DFT results

- NaCl-type SnP, after r2SCAN structural relaxation: HSE06 mean Fermi velocity 15.6 ×10⁵ m/s
- Al(C2H5)3 + HI → Al(C2H5)2I + C2H6 (gas-phase protonolysis): transition-state theory with Eckart tunneling on r²SCAN-D4//ωB97X-D3(BJ) (remark: the same calculation in ωB97M-V missed its lab check on rates; overstated, as the saddle lies below the reactants) log10 of the rate constant in cm³ molecule⁻¹ s⁻¹ (100 °C, high-pressure limit) -11.1, log10 of the rate constant in cm³ molecule⁻¹ s⁻¹ (200 °C, high-pressure limit) -11.6, log10 of the rate constant in cm³ molecule⁻¹ s⁻¹ (300 °C, high-pressure limit) -11.9, log10 of the rate constant in cm³ molecule⁻¹ s⁻¹ (400 °C, high-pressure limit) -12.0
- amorphous In-Ga-Zn oxide (In:Ga:Zn = 2:2:1), O atom (bonded to 2 In and 1 Zn; 3.54 Å from the defect) at interstitial H (charge -1; as a hydroxyl; nearest metals Ga at 2.4 Å, Zn at 2.4 Å, Ga at 2.6 Å, In at 2.8 Å and Zn at 2.9 Å): HSE06 on r²SCAN geometries (remark: such values missed their lab check; a learned potential made the glass; it may ionize in a larger cell; metals trap two of the electrons, and in HSE06 such forms are almost never as stable as charge +1) quadrupole coupling C_Q of ¹⁷O 4.64 MHz
- alpha-Al2O3 (R-3c), Mg on Al's site next to interstitial H, charge -1, spin 1/2, about C3 symmetry, nucleus: Al with 6 O at 1.86 to 1.98 Å, 3.66 Å from the atom with the most spin, mean of 3 alike: PBEsol on HSE06 geometries (remark: this charge is never the stable one; the isotropic part lacks core polarization) isotropic ²⁷Al hyperfine coupling a 8.03 MHz, axial ²⁷Al hyperfine coupling b (A∥ = a + 2b) 0.76 MHz
- O interstitial in amorphous In-Ga-Zn-O (In:Ga:Zn = 1:3:2), at a site where it rests at charge 0 as a peroxide ion, with O bonded to Zn at 1.98 Å, Zn at 2.07 Å, and O bonded to Ga at 1.85 Å, Ga at 2.13 Å: DD-PBE0 (remark: a learned potential made the glass; not checked against measurements, and a related check on crystals missed; one site in one model; includes a lasting rearrangement of the glass) transition level below conduction band (0/-2) 1.63 eV, transition level above valence band (0/-2) 2.44 eV
- clean (110) surface of tungsten, surface W atom (bonded to 10 W, and to O of the adsorbate; 0.1 Å above the adsorbate-free surface's top heavy atom; one of 2 alike) beside intact adsorbed CO2, adsorption density 0.88 nm⁻²: r²SCAN ΔSCF on r²SCAN+rVV10 geometries (remark: its lab check passed, but had no case like this; at best metastable, as a reacted form is lower) core-level W 4f7/2 binding energy (from the Fermi level, calibrated to one measured line) 31.38 eV, core-level W 4f7/2 binding-energy shift (relative to the substrate's own line) -0.01 eV, initial-state part of the W 4f7/2 shift (relative to the substrate's own line) 0.16 eV, final-state (screening) part of the W 4f7/2 shift (relative to the substrate's own line) -0.17 eV
- InGaZnO4 (amorphous, low density, 4.75 g/cm³), In atom (neighbours O at 2.07, 2.16, 2.16, 2.25 and 2.25 Å; nearest metal Ga at 2.97 Å; 2.15 Å from the defect) at an O vacancy (charge +1; the missing O was bonded to 3 In; nearest metals In at 1.8 Å, In at 2.0 Å, In at 2.2 Å, Zn at 3.2 Å and Zn at 3.4 Å): HSE06 on r²SCAN geometries (remark: not checked against measurements; a learned potential made the glass; this method's Ga and In couplings were 30 to 70% too small in two measured radicals; the isotropic part lacks core polarization; this form is never the stable one in HSE06) isotropic ¹¹⁵In hyperfine coupling 145 MHz, principal ¹¹⁵In hyperfine value (smallest in size) 136 MHz, principal ¹¹⁵In hyperfine value (middle in size) 137 MHz, principal ¹¹⁵In hyperfine value (largest in size) 162 MHz
- bare RuAl (110) substrate, C atom (bonded to 3 H and C) of intact adsorbed acetic acid, adsorption density 1.00 nm⁻²: RPBE ΔSCF on r²SCAN+rVV10 geometries (remark: its lab check passed, but had no case like this) core-level C 1s binding energy (from the Fermi level, calibrated to one measured line) 285.10 eV
- gaseous SiCpMe2⁻, anion of: (cyclopentadienyl)dimethylsilicon: ωB97M-V//ωB97X-D3(BJ) ground-state spin multiplicity 1
- wurtzite-type AlN with boron substituted on 16.7% of the cation sites, (0001) film, +3% biaxial strain, one Al40B8N48 SQS, single-domain: PBEsol (remark: not checked against measurements) elastic constant C11 309 GPa, elastic constant C12 81 GPa, elastic constant C13 108 GPa, elastic constant C33 297 GPa, elastic constant C44 127 GPa
- cyclo[CH2CH2CH2CHCH](ads) on Rh(211): RPBE//rev-vdW-DF2 (remark: the same calculation in rev-vdW-DF2 missed its lab check) adsorption energy (negative if bound) -0.70 eV, formation energy (against CH4(g) and H2(g)) 4.67 eV
- *CH3NH2 → *CH2NH2 + *H on theta-CuAl2(001) (Al-terminated): harmonic transition-state theory on rev-vdW-DF2 (remark: this method missed its lab check on barriers) log10 of the forward rate constant in s⁻¹ (200 °C) -2.5, log10 of the forward rate constant in s⁻¹ (300 °C) 0.1, log10 of the forward rate constant in s⁻¹ (400 °C) 1.9, log10 of the backward rate constant in s⁻¹ (300 °C, per site at unit coverages) 2.2, log10 of the reaction probability per collision from the gas (300 °C) -7.3
- Al(CH3CH(CH2)CH3)(CH3O)/Al3Ta(110) (Al-terminated): rev-vdW-DF2 (remark: this method missed its lab check) formation energy (against Al(s), CH4(g), H2O(g) and H2(g)) 1.32 eV
- Co (P63/mmc), cleavage through a sheet of interstitial C in the (0001) plane, 4.78 C per nm² or 1 per 4 primitive cells of the plane, neutral cell, cut between atomic planes 1.98 Å apart: RPBE on rescaled PBEsol geometries (remark: not checked against measurements) change in the rigid work of separation per C atom (from the pure crystal's) 0.42 eV, peak traction (in rigid separation, estimated at PBEsol's peak opening) 34.4 GPa, relative change in the peak traction (from the pure crystal's, estimated at PBEsol's peak opening) 18.9 %
- the transition state of the gas-phase protolysis Mo(CH2CHCH2)Cp(CO)2 + HCl → MoCpCl(CO)2 + CH3CHCH2, singlet path, step 1 of 2: ωB97X-D3(BJ) Mo-C distance (bond that the reaction breaks) 2.17 Å, Mo-C Mayer bond order (bond that the reaction breaks) 1.73, H-Cl distance (bond that the reaction breaks) 1.86 Å, H-Cl Mayer bond order (bond that the reaction breaks) 0.36, Mo-Cl distance (bond that the reaction forms) 3.59 Å, Mo-Cl Mayer bond order (bond that the reaction forms) 0.14
- gaseous MoSCl3, name: trichlorosulfidomolybdenum: ωB97X-D3(BJ) lowest Hirshfeld spin population on one Cl atom 0.03, highest Hirshfeld spin population on one Cl atom 0.10
- the Σ21 (541)[-111] symmetric tilt grain boundary in bcc Ta: RPBE (remark: not checked against measurements; may depend on the cell's size) work of separation 3.69 J/m²
- N dangling bond (back-bonded to two Si atoms) with added H near the Si3N4/Si(001) interface, d_int = 0.1 Å (in Si, from interface #2): r2SCAN (remark: one site in one model; a lower structure may be missing; the same calculation in HSE06 missed its lab check) binding energy (positive if bound) relative to interstitial H 4.3 Å into the amorphous Si3N4 (Fermi level at the VBM of Si) 1.53 eV, binding energy (positive if bound) relative to interstitial H 4.3 Å into the amorphous Si3N4 (Fermi level at mid-gap of Si) 1.53 eV, binding energy (positive if bound) relative to interstitial H 4.3 Å into the amorphous Si3N4 (Fermi level at the CBM of Si) 1.41 eV
- polar Pca2₁ phase of HfO2 with 12.5 cat.% Y and 12.5 cat.% Nb, σ = 0, Hf24Y4Nb4O64 SQS (one configuration), homogeneous P reversal through P4_2/nmc: LDA (remark: not checked against measurements) switching barrier 49.5 meV per formula unit, energy of the reversed state relative to the start, with the dopants left in place -2.7 meV per formula unit, spontaneous polarization (half the charge switched along c) 56.5 μC/cm²
- wurtzite-type Al0.75Sc0.25N with boron substituted on 8.33% of the cation sites, (0001) film, -1% biaxial strain, one Al32Sc12B4N48 SQS, single-domain: PBEsol (remark: not checked against measurements) elastic constant C11 292 GPa, elastic constant C12 142 GPa, elastic constant C13 121 GPa, elastic constant C33 244 GPa, elastic constant C44 87 GPa
- a-TiO2 slab with 4.1 surface OH per nm², reaction O-H* + Ti(NMe2)4 → O-Ti(NMe2)3* + HNMe2 (Ti(NMe2)4 = tetrakis(dimethylamido)titanium) at a full inhibitor layer of (dimethylamino)trimethylsilane (bound by SiMe3(NMe2) + H* → SiC3H9* + C2H7N; 3.4 per nm²), less one molecule per cell,, cell footprint 1.46 nm²: HSE06-D3(BJ)//r²SCAN+rVV10 (remark: not checked against measurements; one patch of a glass that a learned potential made) transition-state energy (relative to the separated reactants) -0.91 eV, reaction energy (from the separated reactants to the adsorbed products) -1.62 eV, reaction energy (from the separated reactants to the separated products) -1.55 eV
- monoclinic (P21/c) HfO2 with Y on 12.5% of the cation sites and compensating vacancies on 3.12% of the O sites, with the dopants filling adjacent cation planes in turn, normal to the polar phase's a axis, Hf28Y4O62 supercell, cell shape and volume relaxed to zero stress: LDA (remark: not checked against measurements) energy relative to the polar Pca21 phase -26.4 meV per formula unit
- Cl atom transfer from adsorbed SiClF3 to the Si-terminated C54-TiSi2(111) surface, leaving SiF3*: harmonic transition-state theory on rev-vdW-DF2 (remark: this method missed its lab check on barriers) log10 of the forward rate constant in s⁻¹ (200 °C) 5.0, log10 of the forward rate constant in s⁻¹ (300 °C) 6.2, log10 of the forward rate constant in s⁻¹ (400 °C) 7.1, log10 of the backward rate constant in s⁻¹ (300 °C, per site at unit coverages) 1.9, log10 of the reaction probability per collision from the gas (300 °C) -7.6
- monoclinic HfO2 (#14), sulfur on the oxygen site next to carbon on the oxygen site, charge -2, on the O site with 4 Hf at 2.14 to 2.25 Å and the O site with 3 Hf at 2.04 to 2.14 Å, atom: C with 4 Hf at 2.09 to 2.17 Å and 2 O at 2.61 to 2.69 Å, part of the defect: HSE06 ΔSCF on r²SCAN geometries (remark: such values missed their lab check) core-level C 1s binding-energy shift (relative to interstitial C at charge +4) -12.46 eV
- gas-phase reaction V(tBu)4 → V(tBu)3 + tBu: a collision-limit estimate on PBE0-D3(BJ) (remark: not checked against measurements) log10 of an upper bound on the high-pressure rate constant in s⁻¹ (200 °C) 7.8, log10 of an upper bound on the high-pressure rate constant in s⁻¹ (300 °C) 10.1, log10 of an upper bound on the high-pressure rate constant in s⁻¹ (400 °C) 11.7
- pair of neutral Cl and Cs atoms in vacuum, lowest-energy spin-unrestricted solution found: scalar-relativistic r²SCAN expectation value of S² (0.6 Å apart) 2.01, expectation value of S² (0.7 Å apart) 2.01, expectation value of S² (0.8 Å apart) 2.01, expectation value of S² (0.9 Å apart) 2.00, expectation value of S² (1 Å apart) 2.00, expectation value of S² (1.1 Å apart) 2.00
- the aqueous oxidation of the Si-H bond of Si(SiH3)(CH3)(OH)-H (a cluster model of silicon with carbon) by H2O2, 3 further explicit waters, etchant at 1 mol/L, multistep oxidation: r²SCAN-D4/SMD//B3LYP-D4 (remark: this method missed its lab check; the change with temperature is unreliable) log10 of the Eyring rate per bond in s⁻¹ (80 °C, 1 mol/L of etchant) -0.9
- gas-phase reaction Zr(NEtMe)(OMe)3 → Zr(NEtMe)(OMe)2 + OMe: a collision-limit estimate on PBE0-D3(BJ) (remark: not checked against measurements) log10 of an upper bound on the high-pressure rate constant in s⁻¹ (200 °C) -30.0, log10 of an upper bound on the high-pressure rate constant in s⁻¹ (300 °C) -21.3, log10 of an upper bound on the high-pressure rate constant in s⁻¹ (400 °C) -15.2
- a-SiO2 slab with 4.1 surface OH per nm², reaction Ru(tmm)(CO)3 → Ru(tmm)(CO)2* + CO (Ru(tmm)(CO)3 = tricarbonyl(trimethylenemethane)ruthenium) at a full inhibitor layer of (tert-butyl)(dimethylamino)dimethylsilane (bound by SiMe2(tBu)(NMe2) + H* → SiC6H15* + C2H7N; 2.1 per nm²), cell footprint 1.45 nm²: optB88-vdW//r²SCAN+rVV10 (remark: not checked against measurements; one patch of a glass that a learned potential made; the slab has a lower form) reaction energy (from the separated reactants to the adsorbed products) 1.32 eV, reaction energy (from the separated reactants to the separated products) 1.17 eV
- rutile polymorph of TiO2, (101) film strained 25% of the way to the lattice of WO2, space group P1, the ideal rutile cell's axes, single domain at 0 K and fixed strain: r²SCAN+rVV10 with PBEsol's Born charges and ε∞ (remark: this method missed its lab check; its symmetry isn't settled; r2SCAN+rVV10 missed a lab check of how strain shifts anatase's soft mode; undoped rutile TiO2 comes out much too soft) polarization induced by 1 MV/cm (normal to the film, in the softer sense) 28.05 μC/cm², energy density stored at 1 MV/cm (normal to the film, in the softer sense) 12.19 J/cm³
- the gas-phase dissociative electron attachment e⁻ + NH2OH → NH2 + OH⁻, parent molecule: hydroxylamine: CCSD(T)//ωB97X-D3(BJ) (remark: not checked against measurements) thermochemical threshold energy at 0 K 0.84 eV
- La2Pd2Pb (P4/mbm), r2SCAN structure: HSE06 product ρλ of resistivity and mean free path (constant mean free path, along a) 22.9 ×10⁻¹⁶ Ω m², product ρλ of resistivity and mean free path (constant mean free path, along c) 17.6 ×10⁻¹⁶ Ω m², product ρλ of resistivity and mean free path (constant mean free path, from the conductivity's mean over directions) 20.8 ×10⁻¹⁶ Ω m²